Calculated properties

## V atom dissolved interstitially in amorphous Zr₄₁Si₁₁N₄₈, relaxed from the largest voids, mean over sites
RPBE on r²SCAN geometries results
remark: the same calculation in r2SCAN missed its lab check; a learned potential made the glass; single hops understate the barrier to diffusion
barrier of the easiest single hop: 1.22 eV
solution energy at the easiest hop's saddle (against bulk V): 1.58 eV

## Y atom dissolved interstitially in amorphous Ir₄₅Ta₅₅, relaxed from the largest voids, mean over sites
r²SCAN results
remark: this method missed its lab check; a learned potential made the glass; single hops understate the barrier to diffusion
barrier of the easiest single hop: 3.10 eV

## Nb atom dissolved interstitially in amorphous Hf₄₁Si₁₁N₄₈, relaxed from the largest voids, mean over sites
RPBE on r²SCAN geometries results
remark: the same calculation in r2SCAN missed its lab check; a learned potential made the glass; single hops understate the barrier to diffusion
barrier of the easiest single hop: 1.27 eV
solution energy at the easiest hop's saddle (against bulk Nb): 2.26 eV

## V atom dissolved interstitially in amorphous W₆₄B₂₀N₁₆, relaxed from the largest voids, mean over sites
RPBE on r²SCAN geometries results
remark: the same calculation in r2SCAN missed its lab check; a learned potential made the glass; some hops don't start from their lowest state; single hops understate the barrier to diffusion
barrier of the easiest single hop: 1.76 eV
solution energy at the easiest hop's saddle (against bulk V): 1.40 eV

## an extra Ga atom in amorphous Ta4N5, relaxed from the largest voids, mean over sites
r²SCAN results
remark: this method missed its lab check; a learned potential made the glass; some hops end in hardly any well; other atoms move most in some hops; some hops don't start from their lowest state; single hops understate the barrier to diffusion
barrier of the easiest single hop: 1.13 eV

## Ga atom dissolved interstitially in amorphous Ru₅₀Zr₅₀, relaxed from the largest voids, mean over sites
PBEsol on r²SCAN geometries results
remark: the same calculation in r2SCAN missed its lab check; a learned potential made the glass; single hops understate the barrier to diffusion
barrier of the easiest single hop: 1.14 eV

## an extra Pt atom in amorphous W50Si20N30, relaxed from the largest voids, mean over sites
r²SCAN results
remark: this method missed its lab check; a learned potential made the glass; single hops understate the barrier to diffusion
barrier of the easiest single hop: 1.55 eV
solution energy at the easiest hop's saddle (against bulk Pt): 1.41 eV

## B atom dissolved interstitially in amorphous ZrB₂, relaxed from the largest voids, mean over sites
r²SCAN results
remark: this method missed its lab check; a learned potential made the glass; single hops understate the barrier to diffusion
barrier of the easiest single hop: 1.16 eV
solution energy at the easiest hop's saddle (against bulk B): 0.88 eV

## Zn atom dissolved interstitially in amorphous Ta₄N, relaxed from the largest voids, mean over sites
RPBE on r²SCAN geometries results
remark: the same calculation in r2SCAN missed its lab check; a learned potential made the glass; single hops understate the barrier to diffusion
barrier of the easiest single hop: 2.24 eV
solution energy at the easiest hop's saddle (against bulk Zn): 2.22 eV

## Zr atom dissolved interstitially in amorphous Ta₅₀Si₂₀N₃₀, relaxed from the largest voids, mean over sites
r²SCAN results
remark: this method missed its lab check; a learned potential made the glass; single hops understate the barrier to diffusion
barrier of the easiest single hop: 2.12 eV
solution energy at the easiest hop's saddle (against bulk Zr): 1.55 eV

## Hf atom dissolved interstitially in amorphous Zr₄₁Si₁₁N₄₈, relaxed from the largest voids, mean over sites
RPBE on r²SCAN geometries results
remark: the same calculation in r2SCAN missed its lab check; a learned potential made the glass; single hops understate the barrier to diffusion
barrier of the easiest single hop: 1.50 eV

## Ge atom dissolved interstitially in amorphous Ru₃₇Ta₃₇N₂₆, relaxed from the largest voids, mean over sites
PBEsol on r²SCAN geometries results
remark: the same calculation in r2SCAN missed its lab check; a learned potential made the glass; other atoms move most in some hops; single hops understate the barrier to diffusion
barrier of the easiest single hop: 1.14 eV
solution energy at the easiest hop's saddle (against bulk Ge): 1.80 eV